Computed values

| Formula | Space group | Functional | Se 4p orbital occupancy per atom | Normalized first moment of the occupied Se 4p projected density of states about the VBM [eV] |
|---|---|---|---|---|
| Cs3PrAc2Se6 | C2/m | r2SCAN+rVV10 | 4.8 | -0.96 |